Computed values

When the gas-phase ion-pair formation e⁻ + Cr(CO)4(SMe2) → Cr(CO)3(SMe2)⁻ + CO⁺ + e⁻ is calculated with B2GP-PLYP-D3(BJ)//ωB97X-D3(BJ) (remark: not checked against measurements; the double hybrid and the other functionals disagree; spin-contaminated), the thermochemical threshold Eth(0 K) is 15.78 eV.